Simulation summary

When La4Pt2Cu5 (#10) is calculated with r2SCAN meta-GGA, the lanthanum 5d occupation number per atom is 2.3, the occupied La 5d band centre relative to EF is -2.51 eV, the lanthanum 4f occupation number per atom is 0.2, the occupied La 4f band centre relative to EF is -2.26 eV, the platinum 5d occupation number per atom is 9.0 and the occupied Pt 5d band centre relative to EF is -3.63 eV. When Ag3PO4 (#15) is calculated with r2SCAN meta-GGA, the silver 4d occupation number per atom is 9.9, the centroid of the occupied Ag 4d PDOS (E_VBM = 0) is -2.59 eV, the phosphorus 3p occupation number per atom is 1.1, the centroid of the occupied P 3p PDOS (E_VBM = 0) is -6.61 eV, the oxygen 2p occupation number per atom is 5.1 and the centroid of the occupied O 2p PDOS (E_VBM = 0) is -4.46 eV. We ran r2SCAN meta-GGA on Ce3ScHf2P6 (#12) and found that its phosphorus 3p occupation number per atom is 3.8 and its occupied P 3p band centre relative to EF is -3.14 eV. We ran r2SCAN+U on Ca2ZrMoO6 (#14) and found that its zirconium 4d occupation number per atom is 1.8, its centroid of the occupied Zr 4d PDOS (E_VBM = 0) is -4.43 eV, its molybdenum 4d occupation number per atom is 3.7, its centroid of the occupied Mo 4d PDOS (E_VBM = 0) is -3.82 eV, its oxygen 2p occupation number per atom is 5.1 and its centroid of the occupied O 2p PDOS (E_VBM = 0) is -3.47 eV. When La2Pd3CuZn4 (#115) is calculated with r2SCAN meta-GGA, the copper 3d occupation number per atom is 9.8, the occupied Cu 3d band centre relative to EF is -3.04 eV, the zinc 3d occupation number per atom is 10 and the occupied Zn 3d band centre relative to EF is -7.36 eV. We ran r2SCAN meta-GGA on ZnTa2O6 (#150) and found that its zinc 3d occupation number per atom is 9.9, its centroid of the occupied Zn 3d PDOS (E_VBM = 0) is -4.11 eV, its tantalum 5d occupation number per atom is 2.3, its centroid of the occupied Ta 5d PDOS (E_VBM = 0) is -3.90 eV, its oxygen 2p occupation number per atom is 5.0 and its centroid of the occupied O 2p PDOS (E_VBM = 0) is -2.64 eV. When La6RuRh2Ir (#146) is calculated with r2SCAN meta-GGA, the lanthanum 5d occupation number per atom is 2.0, the occupied La 5d band centre relative to EF is -2.03 eV, the lanthanum 4f occupation number per atom is 0.2, the occupied La 4f band centre relative to EF is -1.95 eV, the ruthenium 4d occupation number per atom is 7.5 and the occupied Ru 4d band centre relative to EF is -1.78 eV. We ran r2SCAN+U+rVV10 on K2CdNiCl6 (#166) and found that its chlorine 3p occupation number per atom is 5.7 and its centroid of the occupied Cl 3p PDOS (E_VBM = 0) is -1.72 eV. When Mg2MnO4 (#65) is calculated with r2SCAN+U, the manganese 3d occupation number per atom is 4.8, the centroid of the occupied Mn 3d PDOS (E_VBM = 0) is -3.26 eV, the oxygen 2p occupation number per atom is 5.2 and the centroid of the occupied O 2p PDOS (E_VBM = 0) is -2.08 eV. When KPbCr2F9 (#62) is calculated with r2SCAN+U, the potassium 3p occupation number per atom is 6.0, the centroid of the occupied K 3p PDOS (E_VBM = 0) is -11.03 eV, the lead 6s occupation number per atom is 1.9, the centroid of the occupied Pb 6s PDOS (E_VBM = 0) is -5.01 eV, the lead 6p occupation number per atom is 0.6 and the centroid of the occupied Pb 6p PDOS (E_VBM = 0) is -4.04 eV. We ran r2SCAN meta-GGA on RbY(SeO3)Cl2 (#2) and found that its rubidium 4p occupation number per atom is 6.0, its centroid of the occupied Rb 4p PDOS (E_VBM = 0) is -8.42 eV, its yttrium 4d occupation number per atom is 1.2, its centroid of the occupied Y 4d PDOS (E_VBM = 0) is -2.31 eV, its selenium 4p occupation number per atom is 2.1 and its centroid of the occupied Se 4p PDOS (E_VBM = 0) is -4.59 eV. We ran r2SCAN meta-GGA on Ba2Zn3Ge (#69) and found that its germanium 4p occupation number per atom is 4.3 and its occupied Ge 4p band centre relative to EF is -1.85 eV.